Mg at the Σ3 (110) twist grain boundary in bcc Mo, most stable site, one solute atom per 0.84 nm² / r²SCAN / shortest Mg-Mo distance from the solute 2.72 Å / Bader charge of the Mg solute 1.55 e / Voronoi volume of the Mg solute 16.3 Å³